baddeleyite-type hafnium oxide, Na-on-Hf substitution, N↑ − N↓ equivalent to 1 μB at q = -2 and 0 μB at q = -3 by DD-r2SCAN + one-dimensional multiphonon theory with HSE06 coupling (remark: one charge is never the lowest (negative U); the carrier changes its orbital on the way; the host also self-traps holes; from an extrapolated curve; other routes probably dominate; such values missed their lab check badly, and real capture can be far faster) => hole trapping cross-section at 300 K, direct multiphonon mechanism, trap charge -3 before capture 1.6e-15 cm²
4H-SiC [P63mc], interstitial W, net spin 1 μB at charge +1 and 0 μB at charge 0 by r2SCAN + one-dimensional multiphonon theory with HSE06 coupling (remark: from an extrapolated curve; other routes probably dominate; such values missed their lab check badly, and real capture can be far faster) => hole trapping cross-section at 300 K, direct multiphonon mechanism, trap charge 0 before capture 1.1e-22 cm²
gallium nitride (GaN), complex formed by a Cd-on-Ga substitution and a N-site vacancy, N↑ − N↓ equivalent to 1 μB at q = +1 and 0 μB at q = 0 by HISS + one-dimensional multiphonon theory with HSE06 coupling (remark: one charge is never the lowest (negative U); from an extrapolated curve; such values missed their lab check badly, and real capture can be far faster) => hole trapping cross-section at 300 K, direct multiphonon mechanism, trap charge 0 before capture 4.9e-16 cm²
beta-gallium oxide [C2/m, No. 12], O-site vacancy, O site with Ga coordination number 3 and average bond distance 1.87 Å, supercell moment 1 μB for charge +1, 0 μB for charge 0, metastable atomic arrangement for charge +1 by DD-r2SCAN + one-dimensional multiphonon theory with HSE06 coupling (remark: one charge is never the lowest (negative U); from an extrapolated curve; such values missed their lab check badly, and real capture can be far faster) => direct MPE electron capture cross section at 300 K (initial charge +1) 6.9e-16 cm²